DFT results

We ran r2SCAN+rVV10 on a freestanding (011)-oriented Hf0.5Zr0.5O2 thin film 8 cation layers thick, cut from the ferroelectric orthorhombic Pca2_1 phase (polarization along c, alternating Hf and Zr planes, 2 O per 37 Å² cell on each surface replaced by 2 F each) (remark: not checked against measurements; includes the effect of the field from its faces' net charge) and found that its half the slab's total excess 2D stress along the 5.25 Å lattice vector (tensile positive) is -1.43 N/m, its surface excess stress per side of the slab, at right angles to the 5.25 Å cell axis (negative if compressive) is -1.85 N/m and its magnitude of the excess shear force per unit length per face along the 5.25 Å cell edge is 0.25 N/m.